Computed values

1. Mg2ZnO3 in Immm: DD-r2SCANH with spin-orbit coupling excess of the smallest direct bandgap over the fundamental bandgap at the DD-r2SCANH level 0.59 eV
2. enargite (Cu₃AsS₄): DD-r2SCANH with spin-orbit coupling excess of the smallest direct bandgap over the fundamental bandgap at the DD-r2SCANH level 0.00 eV